Simulation summary

DLPNO-CCSD(T)/CBS//B3LYP-D4 plus ωB97M-V/SMD solvation run on the aqueous cleavage of the Si-H bond of SiH(SiH3)2-H (a cluster model of silicon) by HO2⁻ (keeping its O-O bond), 3 further explicit waters, etchant at 1 mol/L, associative path (remark: this method missed its lab check; the change with temperature is unreliable) finished: log10 of the Eyring rate constant per bond (s⁻¹) at 80 °C and 1 M etchant = -0.5
PBE0-D3(BJ)/SMD//B3LYP-D4 run on aqueous-phase rupture of the Ta–N linkage in TaO(OH)₂-NHTaO(OH)₂, a molecular model of surface-oxidised tantalum nitride, by H₂O₂ whose O–O bond stays unbroken, pathway with the entering group first bound to the metal, at 1 M etchant with 3 more explicit waters (remark: this method missed its lab check; the change with temperature is unreliable; rough, as its top isn't a saddle; the metal has fewer neighbors than in many solids, so may react far more easily than its film; the metal may hold too few waters; ωB97M-V's barriers on metals are below measured ones; forms with a further bridge, which can be much lower, were left out) finished: log10 of the Eyring rate constant per bond (s⁻¹) at 80 °C and 1 M etchant = 9.0
LC-ωPBE-D3(BJ)/SMD//B3LYP-D4 run on aqueous SiF₃-OSi(OH)₃ + HF₂⁻ reaction (Si–O cleavage, SiO₂ cluster model), plus 3 explicit H2O, etchant conc. 1 M, proceeding associatively (remark: this method missed its lab check; the change with temperature is unreliable) finished: log10 of the Eyring rate constant per bond (s⁻¹) at 80 °C and 1 M etchant = 8.3
r2SCAN-D4/SMD//B3LYP-D4 run on aqueous wet-etch step in which water breaks the Ge-H bond of the germanium model cluster GeH(GeH₃)₂-H, adduct-free direct route in pure H₂O, 4 explicit waters in addition to the reactants (remark: this method missed its lab check; the change with temperature is unreliable; ωB97M-V's barriers for Ge and SiGe are far above those from measured etch rates) finished: log10 k (Eyring, per bond, k in s⁻¹, 80 °C, pure water) = -13.4, log10 k (Eyring, per bond, k in s⁻¹, 160 °C, pure water) = -10.4
r2SCAN-D4/SMD//B3LYP-D4 run on Si–Si bond cleavage by aqueous OH⁻ at the (100)-like Si(OH)₂-Si edge site of the H-terminated Si10 cage cluster, plus 3 explicit H2O, etchant conc. 1 M, proceeding associatively (remark: this method missed its lab check; the change with temperature is unreliable) finished: log10 of the Eyring rate constant per bond (s⁻¹) at 80 °C and 1 M etchant = 3.3
ωB97M-V/C-PCM//B3LYP-D4 run on reaction in which OH⁻ cleaves the B–O bond of the borosilicate glass model fragment B(OH)F-OSi(OH)₃ in an aqueous medium, plus 3 explicit H2O, etchant conc. 1 M, proceeding associatively (remark: this method missed its lab check; the change with temperature is unreliable) finished: log10 of the Eyring rate constant per bond (s⁻¹) at 80 °C and 1 M etchant = 3.3
DLPNO-CCSD(T)/CBS//B3LYP-D4 plus ωB97M-V/SMD solvation run on aqueous SiH₃-GeH₃ + HF reaction (Si–Ge cleavage, SiGe cluster model), plus 3 explicit H2O, etchant conc. 1 M, proceeding associatively (remark: this method missed its lab check; the change with temperature is unreliable; ωB97M-V's barriers for Ge and SiGe are far above those from measured etch rates) finished: log10 of the Eyring rate constant per bond (s⁻¹) at 80 °C and 1 M etchant = -2.3
LC-ωPBE-D3(BJ)/SMD//B3LYP-D4 run on breaking of the W–O bond in the WO₃ model compound WO₂(OH)-OWO₂OH by the HO₂⁻ ion (its O–O bond remaining unbroken) under aqueous conditions, pathway with the entering group first bound to the metal, at 1 M etchant with 3 more explicit waters (remark: this method missed its lab check; the change with temperature is unreliable; rough, as its top isn't a saddle; the metal has fewer neighbors than in many solids, so may react far more easily than its film; the metal may hold too few waters; ωB97M-V's barriers on metals are below measured ones; forms with a further bridge, which can be much lower, were left out) finished: log10 of the Eyring rate constant per bond (s⁻¹) at 80 °C and 1 M etchant = 8.3
LC-ωPBE-D3(BJ)/SMD//B3LYP-D4 run on Si-Si bond-breaking attack of HF₂⁻(aq) on the Si(SiH₃)₂(OH)-SiH₃ cluster model of silicon, 1 further explicit water, etchant at 1 mol/L, associative path (remark: this method missed its lab check; the change with temperature is unreliable; rough, as its top isn't a saddle; with so few waters the separated reactants lie too high, so the etchant seems too reactive) finished: log10 of the Eyring rate constant per bond (s⁻¹) at 80 °C and 1 M etchant = -3.1
LC-ωPBE-D3(BJ)/SMD//B3LYP-D4 run on the aqueous cleavage of the Si-O bond of C8H24O4Si4 (SMILES C[Si]1(C)O[Si](C)(C)O[Si:1](C)(C)[O:2][Si](C)(C)O1, between its mapped atoms) by acid hydrolysis with H3O⁺, 3 further explicit waters, etchant at 1 mol/L, associative path (remark: this method missed its lab check; the change with temperature is unreliable; probably too high, as the hydronium must stay beside the bond) finished: log10 of the Eyring rate constant per bond (s⁻¹) at 80 °C and 1 M etchant = -3.4, log10 of the Eyring rate constant per bond (s⁻¹) at 160 °C and 1 M etchant = -2.4
DLPNO-CCSD(T)/CBS//B3LYP-D4 plus ωB97M-V/SMD solvation run on breaking of the Si-C bond in a cluster model of SiC or SiCO, Si(OH)F₂-CH₂SiH₃, by H2O in the aqueous phase, 3 additional explicit water molecules, pure water, associative mechanism (remark: this method missed its lab check; the change with temperature is unreliable) finished: log10 k (Eyring, per bond, k in s⁻¹, 80 °C, pure water) = -14.3, log10 k (Eyring, per bond, k in s⁻¹, 160 °C, pure water) = -10.8
PBE0-D3(BJ)/SMD//B3LYP-D4 run on the aqueous cleavage of the Si-O bond of Si(OH)3-OSiH3 (a cluster model of SiO2) by NH2O⁻, 3 further explicit waters, etchant at 1 mol/L, associative path (remark: this method missed its lab check; the change with temperature is unreliable) finished: log10 of the Eyring rate constant per bond (s⁻¹) at 80 °C and 1 M etchant = 2.9
LC-ωPBE-D3(BJ)/SMD//B3LYP-D4 run on aqueous Si(OH)₃-OSi(OH)₃ + HF₂⁻ reaction (Si–O cleavage, SiO₂ cluster model), plus 4 explicit H2O, etchant conc. 1 M, proceeding associatively (remark: this method missed its lab check; the change with temperature is unreliable) finished: log10 of the Eyring rate constant per bond (s⁻¹) at 80 °C and 1 M etchant = 5.2
r2SCAN-D4/SMD//B3LYP-D4 run on aqueous cleavage of the Si-H bond of Si(AsH2)(SiH3)(OH)-H (a cluster model of silicon with arsenic) by F⁻, plus 3 explicit H2O, etchant conc. 1 M, proceeding associatively (remark: this method missed its lab check; the change with temperature is unreliable) finished: log10 of the Eyring rate constant per bond (s⁻¹) at 80 °C and 1 M etchant = 0.3
PBE0-D3(BJ)/SMD//B3LYP-D4 run on neutral hydrolysis of the B-F bond of [B(OH)₃-F]⁻ in water, 3 further explicit waters, in pure water, dissociative path (remark: this method missed its lab check; the change with temperature is unreliable) finished: log10 k (Eyring, per bond, k in s⁻¹, 80 °C, pure water) = 6.0, log10 k (Eyring, per bond, k in s⁻¹, 160 °C, pure water) = 5.8
LC-ωPBE-D3(BJ)/SMD//B3LYP-D4 run on aqueous Ti(OH)₂F-OTi(OH)₃ + H₃PO₄ reaction (Ti–O cleavage, TiO₂ cluster model), pathway with the entering group first bound to the metal, at 1 M etchant with 3 more explicit waters (remark: this method missed its lab check; the change with temperature is unreliable; rough, as its top isn't a saddle; the metal has fewer neighbors than in many solids, so may react far more easily than its film; the metal may hold too few waters; ωB97M-V's barriers on metals are below measured ones; forms with a further bridge, which can be much lower, were left out) finished: log10 of the Eyring rate constant per bond (s⁻¹) at 80 °C and 1 M etchant = 5.4, log10 of the Eyring rate constant per bond (s⁻¹) at 160 °C and 1 M etchant = 6.8